Compound, Space group, System, Functional, Remark, Substitution energy [eV]
chalcopyrite CdSnAs2, I-42d, "Bi substituting for Sn, 1 in 8", DFT-LDA, doubtful: it includes the strain energy of another functional's geometry, 1.11
BeZn3O4, Pmn21, "Ag substituting for Zn (site 1 of 2), 1 in 12", PET-OMat-S (machine-learned potential), -, 3.44
Ba2Ti13O22, "Cmce, orthorhombic", "substitutional F on the O site (FO) (site 5 of 7), 1 out of 44", HSE06 hybrid DFT, doubtful: the cell isn't fully relaxed, 0.74
Cu2CdSnS2Se2, "Fmm2, orthorhombic", "substitutional P on the Se site (PSe), 1 out of 8", DFT (PBEsol), -, 0.88
Ca2Pd3Zn, "R-3m, rhombohedral", "substitutional Sr on the Ca site (SrCa), 1 out of 8", HSE06 hybrid DFT, -, 0.30
δ-Al3Ni2, "P-3m1, trigonal", "substitutional Li on the Al site (LiAl) (6-fold site), 1 out of 18", AM05, doubtful: it includes the strain energy of another functional's geometry, 1.56
L12 NbRu3, "Pm-3m, cubic", "substitutional Pb on the Ru site (PbRu), 1 out of 24", r2SCAN meta-GGA, doubtful, 0.75
Nb2W2Se7Te, "P1, triclinic", "substitutional I on the Se site (ISe) (site 3 of 7), 1 out of 14", rVV10, -, 0.09